DFT results

When GeTiO4 (P-421m) (+1.6% biaxial strain in the (001) plane) is calculated with DFT (PBE), the mean atomic volume is 10.5 Å³/atom.